Calculated properties

HSE06 on r²SCAN geometries gives a Zn atom (with a share of the trapped electrons; neighbours O at 1.96, 2.03 and 2.26 Å; nearest metal Zn at 2.76 Å; 1.49 Å from the defect) at an O vacancy (charge 0; the missing O was bonded to 2 In and 2 Zn; nearest metals Zn at 1.5 Å, Zn at 1.9 Å, In at 1.9 Å, In at 2.4 Å and Ga at 3.5 Å) in amorphous InGaZnO4 quenched at 270 K/ps (remark: such values missed their lab check; a learned potential made the glass; the sign means little, as η is near 1) a ⁶⁷Zn quadrupole coupling constant (C_Q) of -17.5 MHz and a η_Q of 0.92.